DFT results

r2SCAN gives Li<sub>2</sub>NaS<sub>6</sub>Sb<sub>3</sub> in C2/m, #12 a volume of 21.6 Å³ per atom.

r2SCAN+U shifted to the HSE06 gap predicts that BaMoF7 in P21/m has a calculated onset above band gap of 2.60 eV, an onset of direct absorption at 10 per μm of 5.72 eV, a direct absorption at 589 nm of 0.094 per μm and an efficiency of an ideal solar cell 0.5 μm thick by direct absorption of 2.6 %.